DFT results

We ran PET-OMAD-S (machine-learned potential) on cubic perovskite barium zirconate ([001], [110] shear strain component = +2.25%) and found that its E(ε) − E(0) is 1.889 meV per atom and its shearing stress is 1.827 GPa.
We ran MACE-MPA-0 (machine-learned potential) on Ti3Mo3Co7 (space group R3m) (+1.5% biaxial strain in the (11-20) plane) and found that its E(ε) − E(0) is 4.830 meV per atom and its mean in-plane stress σ$_{∥}$ (positive = tensile) is 3.914 GPa.
When monoclinic ZrWO$_{5}$ (space group Pm) (+1% equibiaxial strain in (001)) is calculated with PET-MAD-S 1.6 (machine-learned potential), the E(ε) − E(0) is 2.250 meV per atom and the mean in-plane stress σ$_{∥}$ (positive = tensile) is 2.619 GPa.
When tetragonal Ni$_{2}$CuAl$_{3}$ (space group P4mm) (uniaxial strain ∥ [001]: +2.4%, transverse dimensions constant) is calculated with MACE-MPA-0 (machine-learned potential), the E(ε) − E(0) is 4.598 meV per atom and the σ$_{uniaxial}$ (tensile > 0) is 4.648 GPa.
We ran GGA-PBEsol on monoclinic Ta$_{2}$As$_{3}$P (space group Cm) (-2% uniaxial strain parallel to [001]) and found that its E(ε) − E(0) is 5.780 meV per atom and its σ$_{uniaxial}$ (tensile > 0) is -5.429 GPa.
When HfZr2NbO8 (space group I-4) (-3% uniaxial strain along [001]) is calculated with MACE-MPA-0 (machine-learned potential), the E(ε) − E(0) is 10.39 meV per atom and the σ$_{uniaxial}$ (tensile > 0) is -10.11 GPa.
We ran GFN1-xTB (tight binding) on zinc-blende SiGe (space group F-43m) (-0.8% biaxial strain in the (001) plane) and found that its E(ε) − E(0) is 1.084 meV per atom and its mean in-plane stress σ$_{∥}$ (positive = tensile) is -0.948 GPa.
When hexagonal HgZnS$_{2}$ (space group P6$_{3}$mc) (+0.8% uniaxial strain parallel to [11$\bar{2}$0]) is calculated with GGA-PBEsol, the E(ε) − E(0) is 0.260 meV per atom and the σ$_{uniaxial}$ (tensile > 0) is 0.466 GPa.
When tetragonal Ge$_{3}$Si (space group P$\bar{4}$m2) (+1.5% uniaxial strain parallel to [100]) is calculated with Tersoff (force field), the E(ε) − E(0) is 2.211 meV per atom and the σ$_{uniaxial}$ (tensile > 0) is 2.158 GPa.
When tetragonal AlVSe$_{4}$ (space group I$\bar{4}$) (+1.2% equibiaxial strain in (001)) is calculated with PET-OMAD-S+D3(BJ) (machine-learned potential), the E(ε) − E(0) is 0.748 meV per atom and the mean in-plane stress σ$_{∥}$ (positive = tensile) is 0.413 GPa.
When ZnLa2O4 (space group I4/mmm) (+2.25% shear strain between [110] and [001]) is calculated with MACE-MPA-0+D3(BJ) (machine-learned potential), the E(ε) − E(0) is 1.075 meV per atom and the shearing stress is 1.144 GPa.
We ran Stillinger-Weber (force field) on monoclinic Cd$_{5}$S$_{4}$Se (space group Cm) (+3% equibiaxial strain in (010)) and found that its E(ε) − E(0) is 18.06 meV per atom and its mean in-plane stress σ$_{∥}$ (positive = tensile) is 3.635 GPa.
We ran GGA-PBEsol on rutile germanium dioxide (+0.8% uniaxial strain parallel to [100]) and found that its E(ε) − E(0) is 0.298 meV per atom and its σ$_{uniaxial}$ (tensile > 0) is 1.451 GPa.
When rock-salt LiCl (space group Fm-3m) (+2% biaxial strain in the (001) plane, other dimensions held) is calculated with CHGNet 0.3.0 (machine-learned potential), the E(ε) − E(0) is 2.710 meV per atom and the mean in-plane stress σ$_{∥}$ (positive = tensile) is 0.949 GPa.
When VWC2 (space group P-6m2) (+6.75% shear strain between [1-100] and [0001]) is calculated with r²SCAN (remark: doubtful: it includes the strain energy of another functional's geometry), the E(ε) − E(0) is 23.19 meV per atom.
When monoclinic Zn$_{2}$SnGeO$_{6}$ (space group C2/m) (+1% uniaxial strain parallel to [001]) is calculated with rigid-ion Morse (force field), the E(ε) − E(0) is 0.877 meV per atom and the σ$_{uniaxial}$ (tensile > 0) is 2.403 GPa.
We ran r²SCAN+rVV10 on alpha-tin monoxide (space group P4/nmm) (+3% biaxial strain parallel to (001), zero out-of-plane strain) (remark: doubtful: it includes the strain energy of another functional's geometry) and found that its E(ε) − E(0) is 38.03 meV per atom.
When rhombohedral GaScO$_{3}$ (space group R$\bar{3}$) (+0.75% uniaxial strain parallel to [11$\bar{2}$0]) is calculated with GGA-PBEsol, the E(ε) − E(0) is 0.362 meV per atom and the σ$_{uniaxial}$ (tensile > 0) is 1.610 GPa.
We ran r²SCAN on trigonal TiSiC$_{2}$ (space group P3m1) (+1% uniaxial strain parallel to [0001]) and found that its E(ε) − E(0) is 0.622 meV per atom and its σ$_{uniaxial}$ (tensile > 0) is 1.869 GPa.
When monoclinic SrRuO$_{3}$ (SRO) (space group C2/m) (+1% equibiaxial strain in (100)) is calculated with MACE-MPA-0 (machine-learned potential), the E(ε) − E(0) is 0.512 meV per atom and the mean in-plane stress σ$_{∥}$ (positive = tensile) is 0.625 GPa.
We ran rigid-ion Morse (force field) on orthorhombic MgZn$_{3}$O$_{4}$ (space group Amm2) (+0.75% uniaxial strain parallel to [001]) and found that its E(ε) − E(0) is 0.232 meV per atom and its σ$_{uniaxial}$ (tensile > 0) is 0.809 GPa.
When rhombohedral Mn$_{3}$Fe$_{3}$GaSi (space group R3m) (+0.5% uniaxial strain parallel to [0001]) is calculated with MACE-MPA-0 (machine-learned potential), the E(ε) − E(0) is 0.267 meV per atom and the σ$_{uniaxial}$ (tensile > 0) is 1.451 GPa.
We ran GGA-PBEsol on HfZr3O8 (space group P-4m2) (-1.6% biaxial strain in the (001) plane) and found that its E(ε) − E(0) is 10.78 meV per atom and its mean in-plane stress σ$_{∥}$ (positive = tensile) is -9.718 GPa.
We ran GGA-PBEsol on rhombohedral GeTi$_{3}$O$_{8}$ (space group R3m) (+2.4% equibiaxial strain in (0001)) and found that its E(ε) − E(0) is 9.423 meV per atom and its mean in-plane stress σ$_{∥}$ (positive = tensile) is 2.843 GPa.
We ran GGA-PBE on an isolated sheet of ZrSnSe$_{4}$ (isotropic in-plane strain of +3%) and found that its E(ε) − E(0) is 15.70 meV per atom and its mean in-plane stress (σ$_{xx}$ + σ$_{yy}$)/2 (negative in compression) is 1.835 N/m.
We ran Stillinger-Weber (force field) on zinc-blende cadmium selenide (space group F$\bar{4}$3m) ([001], [110] shear strain component = +2.25%) and found that its E(ε) − E(0) is 1.569 meV per atom and its shearing stress is 0.801 GPa.
When tetragonal CaCu$_{2}$O$_{2}$ (space group I4$_{1}$/amd) (-1% equibiaxial strain in (001)) is calculated with PET-OMat-S+D3(BJ) (machine-learned potential), the E(ε) − E(0) is 0.866 meV per atom and the mean in-plane stress σ$_{∥}$ (positive = tensile) is -1.127 GPa.
When monoclinic PdAu$_{4}$Cu$_{3}$Sn$_{4}$ (space group C2/m) (-3.6% uniaxial strain parallel to [001]) is calculated with DFT-LDA (remark: doubtful), the E(ε) − E(0) is 9.406 meV per atom.
When orthorhombic GeSi$_{9}$ (space group Imm2) ([100], [001] shear strain component = +6.75%) is calculated with GGA-PBEsol, the E(ε) − E(0) is 21.09 meV per atom and the shearing stress is 4.855 GPa.
We ran MACE-MPA-0 (machine-learned potential) on monoclinic strontium zinc tungstate (-2% equibiaxial strain in (001)) and found that its E(ε) − E(0) is 5.403 meV per atom and its mean in-plane stress σ$_{∥}$ (positive = tensile) is -3.388 GPa.
We ran EAM (force field) on tetragonal Fe$_{3}$Ni$_{2}$ (space group P4/mmm) (+2% biaxial strain parallel to (001), zero out-of-plane strain) (remark: doubtful: it relaxed to a cell whose proportions differ from the given one's by over 8%) and found that its E(ε) − E(0) is 10.44 meV per atom and its mean in-plane stress σ$_{∥}$ (positive = tensile) is 6.777 GPa.
We ran PET-MAD-S 1.6 (machine-learned potential) on Ba2TiSnO6 (space group P4/mmm) (+1% uniaxial strain along [001]) and found that its E(ε) − E(0) is 1.040 meV per atom and its σ$_{uniaxial}$ (tensile > 0) is 2.450 GPa.